{"compound": "alpha′-gallium(III) sulfide", "space_group": "Cc, #9", "system": "Al incorporated on the Ga sublattice (site 1 of 2), 1 in 16", "method": "r2SCAN", "substitutional energy [eV]": -1.06}
{"compound": "RuIrCu2Al8", "space_group": "C222", "system": "Pb substituting for Al (next to 11 Al, 2 Cu, 1 Ir and 1 Ru), 1 in 24", "method": "r2SCAN", "substitutional energy [eV]": 1.44}
{"compound": "Ti4BiN2S", "space_group": "P-6m2, #187", "system": "Sn incorporated on the Ti sublattice (site 1 of 2), 1 in 16", "method": "LDA", "remark": "doubtful: it includes the strain energy of another functional's geometry", "substitutional energy [eV]": 6.65}
{"compound": "Fe4OF7", "space_group": "Imm2, #44", "system": "Ru incorporated on the Fe sublattice (site 1 of 3), 1 in 12", "method": "PBEsol", "substitutional energy [eV]": 2.71}
{"compound": "cubic barium fluoride", "system": "Lu incorporated on the Ba sublattice, 1 in 8", "method": "WC", "remark": "doubtful: it includes the strain energy of another functional's geometry", "substitutional energy [eV]": 2.67}
{"compound": "vanadium diboride", "space_group": "P-3m1, #164", "system": "F incorporated on the B sublattice, 1 in 36", "method": "r2SCAN+SOC", "substitutional energy [eV]": 2.98}
{"compound": "Mo4NiCuAl10", "space_group": "Pmmm", "system": "Sn substituting for Al (next to 6 Al, 2 Cu and 4 Mo), 1 in 20", "method": "r2SCAN", "substitutional energy [eV]": 1.00}
{"compound": "Al2AsSb", "space_group": "Cm", "system": "Se substituting for Sb (site 1 of 3), 1 in 8", "method": "PET-MAD-S 1.6 (machine-learned potential)", "substitutional energy [eV]": -1.40}